Calculated properties

[ωB97M-V//r2SCAN+rVV10] Si(110) surface with its remaining dangling bonds terminated by H, reaction SiH2Cl* → SiH* + HCl(g) (elimination from an adsorbed fragment; the group's Cl leaves with one of its own H atoms) at two bonded surface atoms (Si-SiH2Cl and Si-H), 1.25 nm² surface cell (remark: not checked against measurements): activation barrier = 3.10 eV, reverse barrier (from the adsorbed products) = 0.14 eV, overall barrier (largest rise from any state to a later one, desorption included) = 3.10 eV